First-principles data

With PBEsol, we obtain for Cr1 N2 Zr1 in P4/mmm, #123 (+1.5% biaxial strain in the (001) plane) an out-of-plane strain ε$_{⊥}$ for the (001) orientation of -0.479 %. With PBEsol, we obtain for Al2 As1 C1 Tl1 in P4mm, #99 (+2% biaxial strain in the (001) plane) an out-of-plane strain ε$_{⊥}$ for the (001) orientation of -2.180 %. Calculations on InGa2N3 in I-4m2 (+1% biaxial strain in the (001) plane) with PBEsol yield an out-of-plane strain ε$_{⊥}$ for the (001) orientation of -1.164 %. With PBEsol, we obtain for Mn1 Rb1 Te2 in I$\bar{4}$m2, #119 (+3% biaxial strain in the (001) plane) an out-of-plane strain ε$_{⊥}$ for the (001) orientation of -5.935 %.